Calculated properties

gas-phase dissociative ionization e⁻ + ZrCl2(OMe)2 → ZrCl2(OMe) + OCH3⁺ (rearranged) + 2 e⁻ by ωB97M-V//ωB97X-D3(BJ) (remark: not checked against measurements) => reaction threshold energy from thermochemistry at 0 K 12.05 eV
bimolecular gas-phase abstraction step H + GeCl$_2$ → GeCl + HCl by transition-state theory with Eckart tunneling on ωB97M-V//ωB97X-D3(BJ) (remark: overstated, as the saddle lies below the reactants; the pair may be trapped as a complex) => log10 P$_{rxn}$ (per collision, T = 100 °C, high-pressure limit) -1.2, log10 P$_{rxn}$ (per collision, T = 200 °C, high-pressure limit) -1.3, log10 P$_{rxn}$ (per collision, T = 300 °C, high-pressure limit) -1.4, log10 P$_{rxn}$ (per collision, T = 400 °C, high-pressure limit) -1.5
amorphous SiO$_2$ with 1.4 free OH per nm², ligand transfer O* + TiF4 → O-TiF3* + F*, which hands F to a top Si atom (originally bonded to 4 O), lateral cell area of 1.45 nm² by ωB97M-V//r2SCAN+rVV10 (remark: not checked against measurements; a higher saddle may lie on the way; one patch of a glass that a learned potential made; the barrier may be largely the molecule's release from another site; the site is in a strained three-membered ring; the surface is metastable, as it has a lower form) => energy barrier from the adsorbed state 0.69 eV, apparent activation barrier relative to the separated reactants -0.25 eV, energy barrier for the back reaction 1.72 eV
Ge, substitutional selenium atom, charge state +1, 1 unpaired electron, free-carrier scattering neglected, defect concentration 1 × 10²⁰ cm⁻³ by HSE06 (partly with r2SCAN force constants) + T-matrix and Boltzmann transport (remark: the same calculation in r2SCAN missed its lab check on dopants that give free carriers; leaves out scattering by the defect's spin or reorientation; from a small supercell, whose images affect the defect strongly) => 200 K lattice thermal conductivity 54.2 W m-1 K-1, 400 K lattice thermal conductivity 31.4 W m-1 K-1, 600 K lattice thermal conductivity 22.3 W m-1 K-1